We ran HSE06 (partly with r2SCAN force constants) + T-matrix and Boltzmann transport on zinc at an interstitial site in 4H-SiC (4H polytype, +2 charge state, free-carrier scattering neglected, directionally averaged) (remark: the same calculation in r2SCAN missed its lab check on dopants that give free carriers; the defect's scattering is probably a little low) and found that its lattice thermal conductivity at 300 K (1e17 defects/cm³) is 468 W/(m K), its lattice thermal conductivity at 300 K (1e18 defects/cm³) is 446 W/(m K), its lattice thermal conductivity at 300 K (1e19 defects/cm³) is 346 W/(m K) and its lattice thermal conductivity at 300 K (1e20 defects/cm³) is 181 W/(m K).